{"formula": "(111) face of bare iridium", "case": "ordered monolayer of the amine C12H27N (R-NH2 → RNH2*, R = dodecyl), coverage 4.49 molecules nm⁻², 2 per surface cell", "xc": "rev-vdW-DF2", "remark": "not checked against measurements", "φ (uncoated substrate) [eV]": 5.78}